Computed values

CsAuHgTe2 (Cmme)
functional: MACE-MPA-0 (machine-learned potential)
E_f: -0.51 eV per atom